Simulation summary

## CsMgAs (space group P4/nmm)
BEEF-vdW results
elastic constant C13: 9.48 GPa
elastic constant C33: 15.51 GPa
elastic constant C44: 10.36 GPa
Poisson's ratio (Hill average): 0.181
longitudinal speed of sound in a polycrystal: 2.978 km/s
transverse speed of sound in a polycrystal: 1.859 km/s

## Cs2HgSnTe4 (space group I-42m)
PBEsol results
elastic constant C13: 7.56 GPa
elastic constant C33: 41.37 GPa
elastic constant C44: 5.21 GPa
Poisson's ratio (Hill average): 0.304
longitudinal speed of sound in a polycrystal: 2.084 km/s
transverse speed of sound in a polycrystal: 1.106 km/s

## KCdP (space group P63/mmc)
GAM results
elastic constant C13: 6.94 GPa
elastic constant C33: 31.79 GPa
elastic constant C44: 11.53 GPa
Poisson's ratio (Hill average): 0.225
longitudinal speed of sound in a polycrystal: 3.878 km/s
transverse speed of sound in a polycrystal: 2.311 km/s

## ordered Mg0.5Cd0.25Zn0.25O (space group P4mm)
PBEsol results
elastic constant C13: 119.7 GPa
elastic constant C33: 197.8 GPa
elastic constant C44: 76.24 GPa
Poisson's ratio (Hill average): 0.307
longitudinal speed of sound in a polycrystal: 6.585 km/s
transverse speed of sound in a polycrystal: 3.475 km/s

## ordered In0.4Ga0.6P (space group R3m)
PBEsol results
elastic constant C13: 40.03 GPa
elastic constant C33: 155.3 GPa
elastic constant C44: 36.28 GPa
Poisson's ratio (Hill average): 0.267
Vickers hardness (empirical estimate): 6.291 GPa
longitudinal speed of sound in a polycrystal: 5.429 km/s

## InAl4P5 (space group R3m)
PBEsol results
elastic constant C13: 45.35 GPa
elastic constant C33: 157.8 GPa
elastic constant C44: 37.03 GPa
Poisson's ratio (Hill average): 0.281
Vickers hardness (empirical estimate): 6.378 GPa
longitudinal speed of sound in a polycrystal: 6.874 km/s

## MgLaAg2 (space group R-3m)
r2SCAN results
elastic constant C13: 44.59 GPa
elastic constant C33: 60.46 GPa
elastic constant C44: 24.34 GPa
Poisson's ratio (Hill average): 0.332
longitudinal speed of sound in a polycrystal: 3.591 km/s
transverse speed of sound in a polycrystal: 1.801 km/s

## TiCr3Al2 (space group P4/mmm)
r2SCAN results
remark: doubtful
elastic constant C13: 80.08 GPa
elastic constant C33: 211.9 GPa
elastic constant C44: 127.8 GPa
largest spin moment on one atom: 2.999 μB
Poisson's ratio (Hill average): 0.191
longitudinal speed of sound in a polycrystal: 7.104 km/s

## Ta2CrIr (space group P4/mmm)
PBEsol results
elastic constant C13: 234.8 GPa
elastic constant C33: 381.6 GPa
elastic constant C44: 86.08 GPa
Poisson's ratio (Hill average): 0.384
longitudinal speed of sound in a polycrystal: 4.600 km/s
transverse speed of sound in a polycrystal: 1.998 km/s

## ordered NaMg0.5Zn0.5As (space group P-4m2)
PBEsol results
elastic constant C13: 22.52 GPa
elastic constant C33: 87.70 GPa
elastic constant C44: 12.02 GPa
Poisson's ratio (Hill average): 0.307
longitudinal speed of sound in a polycrystal: 4.368 km/s
transverse speed of sound in a polycrystal: 2.303 km/s

## TiNbRu (space group I4mm)
PBEsol results
elastic constant C13: 144.3 GPa
elastic constant C33: 312.0 GPa
elastic constant C44: 104.0 GPa
Poisson's ratio (Hill average): 0.293
longitudinal speed of sound in a polycrystal: 6.293 km/s
transverse speed of sound in a polycrystal: 3.406 km/s

## ordered CdS0.25Se0.25Te0.5 (space group I-42m)
PBEsol results
elastic constant C13: 41.73 GPa
elastic constant C33: 58.65 GPa
elastic constant C44: 20.15 GPa
Poisson's ratio (Hill average): 0.360
longitudinal speed of sound in a polycrystal: 3.466 km/s
transverse speed of sound in a polycrystal: 1.622 km/s

## Na2ScO6Cl (space group R-3)
rVV10 results
elastic constant C13: 69.55 GPa
elastic constant C33: 213.0 GPa
elastic constant C44: 66.03 GPa
Poisson's ratio (Hill average): 0.255
longitudinal speed of sound in a polycrystal: 7.857 km/s
transverse speed of sound in a polycrystal: 4.507 km/s

## Mg2AsPS6 (space group R3)
rVV10 results
elastic constant C13: 8.58 GPa
elastic constant C33: 35.19 GPa
elastic constant C44: 7.66 GPa
Poisson's ratio (Hill average): 0.255

## CaLa2ZrO6 (space group R3)
PBEsol results
elastic constant C13: 64.48 GPa
elastic constant C33: 124.1 GPa
elastic constant C44: 53.85 GPa
Poisson's ratio (Hill average): 0.288
longitudinal speed of sound in a polycrystal: 5.715 km/s
transverse speed of sound in a polycrystal: 3.116 km/s

## YCo2P2 (space group I4/mmm)
PBEsol results
elastic constant C13: 106.3 GPa
elastic constant C33: 273.1 GPa
elastic constant C44: 126.1 GPa
largest spin moment on one atom: 0.594 μB
Poisson's ratio (Hill average): 0.223
longitudinal speed of sound in a polycrystal: 6.876 km/s

## ordered Mg0.4Cd0.6S0.8Se0.2 (space group R3m)
PBEsol results
elastic constant C13: 39.92 GPa
elastic constant C33: 90.24 GPa
elastic constant C44: 14.48 GPa
Poisson's ratio (Hill average): 0.365
longitudinal speed of sound in a polycrystal: 4.456 km/s
transverse speed of sound in a polycrystal: 2.057 km/s

## In3GaAl2N6 (space group P3m1)
PBEsol results
elastic constant C13: 96.87 GPa
elastic constant C33: 320.1 GPa
elastic constant C44: 59.36 GPa
Poisson's ratio (Hill average): 0.302
Vickers hardness (empirical estimate): 10.97 GPa
longitudinal speed of sound in a polycrystal: 6.622 km/s

## CuPt2Zn (space group I-4m2)
PBEsol results
elastic constant C13: 189.2 GPa
elastic constant C33: 264.9 GPa
elastic constant C44: 58.61 GPa
Drude plasma energy (mean over directions): 5.295 eV
Drude plasma energy (in the basal plane): 5.141 eV
Drude plasma energy (along c): 5.591 eV

## CaAg2S2 (space group P-3m1)
r2SCAN results
elastic constant C13: 45.82 GPa
elastic constant C33: 98.62 GPa
elastic constant C44: 32.51 GPa
Poisson's ratio (Hill average): 0.306
longitudinal speed of sound in a polycrystal: 4.522 km/s
transverse speed of sound in a polycrystal: 2.389 km/s

## ScInS2 (space group R-3m)
optB88-vdW results
elastic constant C13: 30.36 GPa
elastic constant C33: 103.8 GPa
elastic constant C44: 24.65 GPa
Poisson's ratio (Hill average): 0.265
longitudinal speed of sound in a polycrystal: 4.752 km/s
transverse speed of sound in a polycrystal: 2.689 km/s

## ZrAu (space group P4/nmm)
PBEsol results
elastic constant C13: 112.8 GPa
elastic constant C33: 216.6 GPa
elastic constant C44: 80.86 GPa
Poisson's ratio (Hill average): 0.308
longitudinal speed of sound in a polycrystal: 4.299 km/s
transverse speed of sound in a polycrystal: 2.264 km/s

## Ca3STe2 (space group I4/mmm)
PBEsol results
elastic constant C13: 16.26 GPa
elastic constant C33: 103.5 GPa
elastic constant C44: 22.08 GPa
Poisson's ratio (Hill average): 0.232
longitudinal speed of sound in a polycrystal: 4.566 km/s
transverse speed of sound in a polycrystal: 2.698 km/s

## PbLaO2Br (space group I4mm)
PBEsol results
elastic constant C13: 17.43 GPa
elastic constant C33: 28.10 GPa
elastic constant C44: 15.35 GPa
Poisson's ratio (Hill average): 0.238
longitudinal speed of sound in a polycrystal: 3.010 km/s
transverse speed of sound in a polycrystal: 1.764 km/s

## Sr2CaO3 (space group P-3m1)
LDA results
elastic constant C13: 69.45 GPa
elastic constant C33: 195.9 GPa
elastic constant C44: 75.97 GPa
Poisson's ratio (Hill average): 0.243
longitudinal speed of sound in a polycrystal: 6.488 km/s
transverse speed of sound in a polycrystal: 3.780 km/s

## Ti2TaSb (space group P4/mmm)
PBEsol results
elastic constant C13: 88.78 GPa
elastic constant C33: 289.2 GPa
elastic constant C44: 86.57 GPa
Poisson's ratio (Hill average): 0.271
longitudinal speed of sound in a polycrystal: 5.205 km/s
transverse speed of sound in a polycrystal: 2.916 km/s

## LaPt2Si (space group R-3m)
PBEsol results
elastic constant C13: 89.30 GPa
elastic constant C33: 162.0 GPa
elastic constant C44: 23.06 GPa
Drude plasma energy (mean over directions): 5.272 eV
Drude plasma energy (in the basal plane): 5.926 eV
Drude plasma energy (along c): 3.625 eV

## ordered In0.25Ga0.75P0.75Sb0.25 (space group P3m1)
HSE06 results
elastic constant C13: 32.37 GPa
elastic constant C33: 159.6 GPa
elastic constant C44: 34.71 GPa
Poisson's ratio (Hill average): 0.251
Vickers hardness (empirical estimate): 6.391 GPa
longitudinal speed of sound in a polycrystal: 5.198 km/s

## Sr2CdCu (space group R3m)
PBEsol results
elastic constant C13: 12.10 GPa
elastic constant C33: 23.34 GPa
elastic constant C44: 7.34 GPa
Drude plasma energy (mean over directions): 4.169 eV
Drude plasma energy (in the basal plane): 4.304 eV
Drude plasma energy (along c): 3.885 eV

## TaRu2Si (space group P4/mmm)
PBEsol results
elastic constant C13: 219.5 GPa
elastic constant C33: 396.6 GPa
elastic constant C44: 116.1 GPa
Drude plasma energy (mean over directions): 5.876 eV
Drude plasma energy (in the basal plane): 6.739 eV
Drude plasma energy (along c): 3.570 eV

## Bi2S2Se (space group R-3m)
HSE06+D3(BJ) results
elastic constant C13: 25.58 GPa
elastic constant C33: 49.14 GPa
elastic constant C44: 28.61 GPa
Poisson's ratio (Hill average): 0.245

## WIr2Ni (space group I4/mmm)
PBEsol results
elastic constant C13: 270.5 GPa
elastic constant C33: 515.6 GPa
elastic constant C44: 193.9 GPa
Poisson's ratio (Hill average): 0.294
longitudinal speed of sound in a polycrystal: 5.407 km/s
transverse speed of sound in a polycrystal: 2.918 km/s